Computed values

formula & symmetry & functional & calculated E_g^dir [eV] \\
\hline
AcGaO3 & #167 & r²SCAN & 3.97 \\
RbCa2Mo2ReO12 & #15 & r²SCAN & 3.42 \\
Zn2Ti3Ta2O13 & P-1 & r²SCAN & 2.56 \\
LiGdSi2N4 & I-4 & HSE & 5.17 \\